First-principles data

When an O atom (in C5MoO5; bonded to C; 5.4 Å above the adsorbate-free surface's top heavy atom) of the adsorbed product of the step Mo(CO)6 → Mo(CO)5* + CO on (0001) surface of β-Si3N4 with NH2 and NH coverages of 6.0 and 6.0 nm⁻² (coverage 0.67 per nm²) is calculated with r2SCAN ΔSCF on r2SCAN+rVV10 geometries (remark: its lab check passed, but had no case like this; the product may have lower forms), the binding energy E_b of the oxygen 1s level with respect to the vacuum level of the surface without adsorbates (calibrated to one measured line) is 536.64 eV.
When the reaction O-H* + Ru(EtCp)2 → O-Ru(EtCp)* + EtCpH (Ru(EtCp)2 = bis(ethylcyclopentadienyl)ruthenium) at a full inhibitor layer of acetic acid (bound by AcOH + OH* → C2H3O2* + H2O; 4.5 per nm²), less one molecule per cell, on hydroxylated (-111) surface of monoclinic ZrO2, with 4.5 bridging OH groups per nm² (1.33 nm² cell, gas at 10 Pa) is calculated with transition-state theory on rev-vdW-DF2//r2SCAN+rVV10 (remark: not checked against measurements; with estimated vibrations), the Arrhenius activation energy of the surface reaction starting from the adsorbed state at 250 °C is 2.92 eV, the log10 of the rate constant from the adsorbed state in s⁻¹ at 250 °C is -15.6, the log10 of the rate constant of the reverse reaction in s⁻¹ at 250 °C is 6.1 and the log10 γ (γ = reaction probability per collision) at 250 °C is -26.2.
We ran DFT (r2SCAN) on an O atom (neighbours Ga at 1.87 Å (which has 4 O), Ga at 1.91 Å (3 O), In at 2.12 Å (5 O); 3.0 Å from the defect) at an O vacancy (charge 0; the missing O was bonded to 1 In, 1 Ga and 1 Zn; nearest metals Ga at 1.5 Å, Zn at 1.7 Å, In at 2.1 Å, Ga at 2.8 Å and Ga at 3.3 Å) in amorphous InGaZnO4 of low density (5.53 g/cm³) (remark: such values missed their lab check; a learned potential made the glass) and found that its ¹⁷O quadrupole coupling C_Q (eQV_zz/h) is 6.20 MHz and its asymmetry parameter η of the electric field gradient tensor is 0.11.
When an O_As center in zinc-blende AlAs is calculated with DD-RSH-CAM (remark: a charge may not be stable; this method missed its lab check on levels), the photoluminescence linewidth at room temperature for recombination of a valence-band hole with the defect in charge state 0 is 0.40 eV.
We ran RPBE on cubic Ca [No. 229] (remark: not checked against measurements; the lattice has imaginary phonons at 295 K in one or more functionals) and found that its ballistic-limit conductance per cross-sectional area, current crossing the (001) plane is 0.642 ×10¹⁵ S/m², its ballistic-limit conductance per cross-sectional area, current crossing the (110) plane is 0.626 ×10¹⁵ S/m², its ballistic-limit conductance per cross-sectional area, current crossing the (111) plane is 0.599 ×10¹⁵ S/m² and its average Sharvin conductance per unit area over all plane orientations is 0.627 ×10¹⁵ S/m².
When tetragonal ZnIr2B2 [No. 139] (r2SCAN structure) is calculated with DFT (r2SCAN), the mean Fermi velocity v_F is 6.31 ×10⁵ m/s.
When the reaction [C2H3O2]* + Hf(NO3)4 → NO3* + [C2H3O2]Hf(NO3)3* at a full inhibitor layer of acetic acid (bound by AcOH → C2H3O2* + ½ H2; 7.6 per nm²) on Ru (0001), bare (1.57 nm² cell, gas at 10 Pa) is calculated with transition-state theory on rev-vdW-DF2//r2SCAN+rVV10 (remark: not checked against measurements; a product has no bond to the surface, and might desorb; an inhibitor lifts off the surface, over an unknown barrier; an unconfirmed saddle; the adsorbed precursor is ionized, so this holds only at about one per cell; the product can fall back, so it assumes a further step that takes 1 s; with estimated vibrations), the log₁₀ of the net reaction rate per surface site (s⁻¹) at 150 °C, side reactions ignored is -1.6, the log₁₀ of the net reaction rate per surface site (s⁻¹) at 250 °C, side reactions ignored is -4.0 and the log₁₀ of the net reaction rate per surface site (s⁻¹) at 350 °C, side reactions ignored is -5.7.
When a perovskite (SrTiO3)_4 cell with Ga occupying 1 and Nb occupying 1 of the Ti positions (lowest arrangement found, stress-free, space group P4/m, pseudocubic axes a ≤ b ≤ c, single domain at 0 K and fixed strain) is calculated with DFT-LDA (remark: the same calculation in r2SCAN+rVV10 missed its lab check; functionals disagree on whether it's polar; omits the quantum motion that keeps real SrTiO3 non-polar), the dielectric constant along b between fields of ±1 MV/cm is 95.8, the change in polarization along b on applying 1 MV/cm is 8.40 μC/cm2 and the W_st (1 MV/cm, E ∥ b) is 3.76 J/cm³.
We ran r2SCAN+rVV10 on the etch step SF4(g) → F (on 1 Mg) + SF3 (on 2 Mg and 1 O) (SF4 breaking its S-F bond) on (100) face of MgO with no preadsorbed species (1.41 nm² cell) and found that its energy of the highest occupied state of the initial slab, referenced to vacuum is -5.46 eV, its lowest unoccupied orbital energy of the initial slab on the absolute vacuum scale is -1.39 eV and its Δμ_z per cell (surface with adsorbed products − initial surface, z pointing out of the surface) is -0.75 e Å.
We ran transition-state theory on r2SCAN+rVV10 on MoO2Cl2 adsorbed on a full inhibitor layer of 1,2-ethanedithiol (bound by ethanedithiol + OH* → C2H5S2* + H2O; 2.7 per nm²), less one molecule per cell, on a-Al2O3 (7.2 OH/nm²) (1.11 nm² cell) (remark: not checked against measurements; one patch of a glass that a learned potential made; the slab has a lower form; with estimated vibrations) and found that its activation energy for molecular desorption from the Arrhenius equation at 400 °C is 1.46 eV, its log10(ν_des / s⁻¹) for desorption of the intact molecule at 400 °C is 18.8, its log10 of the rate constant for non-dissociative desorption in s⁻¹ at 250 °C is 4.7, its log10 of the rate constant for non-dissociative desorption in s⁻¹ at 400 °C is 7.8 and its log10 of the rate constant for non-dissociative desorption in s⁻¹ at 550 °C is 9.8.
We ran r2SCAN + a Boltzmann size-effect model on cubic Mg [No. 229] ((001) top surface, current in that plane and perpendicular to [100], single crystal with fully diffuse surfaces) (remark: not checked against measurements; the phonons aren't converged; the lattice has imaginary phonons at 295 K in one or more functionals) and found that its 295 K resistivity of a square nanowire, 5 nm × 5 nm cross-section is 21.6 μΩ·cm, its 295 K resistivity of a square nanowire, 10 nm × 10 nm cross-section is 14.4 μΩ·cm and its 295 K resistivity of a square nanowire, 20 nm × 20 nm cross-section is 10.4 μΩ·cm.
When the band of the bend of OH bonded to Si (mixed with the Si-O stretch of OH bonded to Si; motion of the slab's own bonds; the 4th highest in wavenumber of 4 such; 3 modes per cell) on amorphous SiO2 with a surface OH density of 4.1 nm⁻² (1.5 nm² cell) is calculated with DFT (PBEsol) (remark: such values missed their lab check in r2SCAN+rVV10; one small patch, and a learned potential made the glass; less sure, as it couples to atoms that were held), the intensity-weighted average harmonic wavenumber is 836 1/cm.
When the gas-phase ion-pair formation e⁻ + Hf(EtCp)(NMe2)3 → Hf(EtCp)(NMe2)2⁺ (rearranged) + NMe2⁻ + e⁻ is calculated with B2GP-PLYP-D3(BJ)//ωB97X-D3(BJ) (remark: not checked against measurements), the thermodynamic energy threshold E_thr at 0 K is 8.31 eV.
When the reaction PH3(g) → PH2* + H* (dissociative adsorption; PH2 goes to the Ga atom and H to the Ge atom) at the two atoms of one dimer (bare Ge and bare Ga) on clean Ge(001)-(2×1) (2.56 nm² cell) is calculated with transition-state theory on RPBE//r2SCAN+rVV10 (remark: r2SCAN+rVV10 missed its lab check on barriers; the adsorbed state is at another site), the log10 of the rate coefficient in s⁻¹ for crossing the barrier out of the adsorbed state at 300 °C is 3.7, the log10 of the rate coefficient in s⁻¹ for crossing the barrier out of the adsorbed state at 400 °C is 5.0 and the log10 of the rate coefficient in s⁻¹ for crossing the barrier out of the adsorbed state at 500 °C is 6.0.
When the gas-phase dissociative ionization e⁻ + HfCl3(StBu) → HfCl3 + StBu⁺ (rearranged) + 2 e⁻ is calculated with ωB97M-V//ωB97X-D3(BJ) (remark: not checked against measurements), the thermodynamic energy threshold E_thr at 0 K is 10.26 eV.
We ran RPBE-D3//r2SCAN+rVV10 on trisilylamine adsorbed on Si0.5Ge0.5(100)-(2×1), with one H on each dimer atom (coverage 0.82 per nm², intact) (remark: not checked against measurements; one random arrangement of the alloy) and found that its adsorption energy E_ads (negative = exothermic) is -0.43 eV.